DFT results

MgNiPt4Zn4 (001) (P-1)
functional: PET-MAD, on structures that it relaxed and DFT didn't
remark: on the PtZn side of (001), next to Pt
barrier to splitting adsorbed H2 by a learned potential, which relaxed the structures: 0.00 eV
transition-state energy for splitting H2 by a learned potential, which relaxed the structures: -0.08 eV
energy of H2's fragments side by side by a learned potential, which relaxed the structures: -0.72 eV

Ni9CdInSnN3 (01-11) (P3m1)
functional: PET-MAD, on structures that it relaxed and DFT didn't
remark: on the Ni3CdInSn side of (01−11), next to Ni
barrier to splitting adsorbed H2 by a learned potential, which relaxed the structures: 0.11 eV
transition-state energy for splitting H2 by a learned potential, which relaxed the structures: -0.41 eV
energy of H2's fragments side by side by a learned potential, which relaxed the structures: -0.43 eV